Calculated properties

* PrMn₂Si₂ (space group I4/mmm, no. 139): DFT (r2SCAN) (remark: 4f moments left out) maximum local magnetic moment 3.46 μB, μ_0M_s 0.00 T, spin polarization ratio at the Fermi energy (absolute value) 0.0 %, energy by which FM order is favored over the best competing order -89 meV per magnetic atom
* Np₂AsTe (space group P4/mmm, no. 123): DFT (PBE) maximum local magnetic moment 3.83 μB, μ_0M_s 0.90 T, spin polarization ratio at the Fermi energy (absolute value) 91 %, energy by which FM order is favored over the best competing order 37 meV per magnetic atom